DFT results

clean Co(0001) surface
functional: RPBE ΔSCF on r2SCAN+rVV10 geometries
remark: its calibration, in a metal, may not carry over
Co 2p3/2 core-level binding energy of interior atoms in the bulk, relative to EF and calibrated against one experimental line: 778.29 eV

bare CoSi2(111), ending in a Si-Co-Si trilayer, surface Co atom (bonded to 7 Si, and to Ti of the adsorbate; 0.5 Å below the adsorbate-free surface's top heavy atom) beside intact adsorbed TiF4, coverage 0.91 per nm²
functional: RPBE ΔSCF on r2SCAN+rVV10 geometries
remark: its lab check passed, but had no case like this; its calibration, in a metal, may not carry over
Fermi-referenced Co 2p3/2 XPS binding energy calibrated to a single measured peak: 778.80 eV